| crystal | space group | system | functional | remark | engineering shear strain at the peak stress [%] |
|---|---|---|---|---|---|
| monoclinic Cu6Sn5 | C2/c | η′-phase structure, axes b < c < a, β = 98°, in shear on (100) along [010], other stresses relaxed | DFT-PBEsol | not checked against measurements; earlier instabilities weren't tested | 19.7 |